Simulation summary

Q: What does HSE06 give for a F–Ge defect pair (F_i–Ge_In) in bixbyite In2O3 (space group Ia-3) (charge +1, spin 1/2, on the In site with 6 O at a mean 2.18 Å, about C1 symmetry) (remark: a lower, rearranged state exists)?
A: The net spin on all the F atoms is 0.05 electrons, the net spin on all the Ge atoms is -0.01 electrons, the net spin on all the In atoms is -0.01 electrons and the net spin on all the O atoms is 0.98 electrons.

Task: estimate the rev-vdW-DF2 result for the reaction cyclo[CH(SiH3)CHCHCHCH]* → cyclo[CH(SiH2)CHCHCHCH]* + H* on Si-terminated C54-TiSi2(111) (remark: not checked against measurements).
Answer: reaction energy (each species adsorbed separately) -0.33 eV

Q: What does r²SCAN give for a Zn atom (neighbours O at 1.82, 1.93 and 2.05 Å; nearest metal Zn at 2.51 Å; 2.3 Å from the defect) at an O vacancy (charge +1; the missing O was bonded to 1 Ga and 3 Zn; nearest metals Zn at 2.0 Å, Zn at 2.1 Å, Zn at 2.3 Å, Zn at 3.0 Å and Ga at 3.0 Å) in non-crystalline Ga-Zn oxide of metal composition Ga:Zn = 1:2 (remark: not checked against measurements; a learned potential made the glass; the isotropic part lacks core polarization; this form is never the stable one in HSE06)?
A: The isotropic ⁶⁷Zn hyperfine coupling is 86.0 MHz, the principal ⁶⁷Zn hyperfine value (smallest in size) is 76.0 MHz, the principal ⁶⁷Zn hyperfine value (middle in size) is 81.0 MHz and the principal ⁶⁷Zn hyperfine value (largest in size) is 103 MHz.

Q: What does transition-state theory on r2SCAN+rVV10 give for HfCl4 adsorbed on a full inhibitor layer of hexafluoroacetylacetone (enol) (bound by Hhfac + NH2* → C5HO2F6* + NH3; 1.7 per nm²), less one molecule per cell, on a-Si3N4 surface bearing 4.3 NH2 groups and 4.3 NH groups per nm² (1.16 nm² cell, gas at 10 Pa) (remark: not checked against measurements; one patch of a glass that a learned potential made; the slab has a lower form; with estimated vibrations)?
A: The log10 of the equilibrium fractional coverage by the intact molecule, ignoring reactions (250 °C) is 0.0.

Task: estimate the PBEsol result for a freestanding nanowire (growth direction [100], diameter 0.59 nm) of Co (space group Fm-3m) (9 atoms per repeat, 300 K, current along the wire) (remark: not checked against measurements; a lower magnetic state may have been missed).
Answer: ballistic conductance (Fermi level shifted by -0.2 eV) 5.59 G₀, ballistic conductance (Fermi level shifted by -0.1 eV) 6.13 G₀, ballistic conductance (Fermi level shifted by +0.1 eV) 7.44 G₀ and ballistic conductance (Fermi level shifted by +0.2 eV) 9.71 G₀

Task: estimate the r²SCAN result for an Al3 Ta1(110) slab (space group I4/mmm) (D022 structure, 16.3 Å slab, relaxed in the 1×1 cell, cut between atomic planes 1.36 Å apart, with Al outermost on one side and Ta and Al on the other, on the side cut with Ta and Al outermost, for the Ta atom 1.17 Å below the outermost atom).
Answer: outward displacement from the bulk site -1.14 Å, lateral displacement from the bulk site 2.52 Å, Bader charge -0.74 e and shortest Ta-Al distance 2.713 Å

Q: What does CCSD(T)//ωB97X-D3(BJ) give for the gas-phase dissociative ionization e⁻ + GeMe2(NH2)2 → GeMe2(NH2)⁺ + NH2 + 2 e⁻ (remark: not checked against measurements)?
A: The thermochemical threshold energy at 0 K is 9.75 eV.

Task: estimate the optB88-vdW//rev-vdW-DF2 result for CH3CH2CHCH2* on Ru(10-15) (remark: the same calculation in rev-vdW-DF2 missed its lab check).
Answer: adsorption energy (negative if bound) -1.93 eV and formation energy (against CH4(g) and H2(g)) 1.51 eV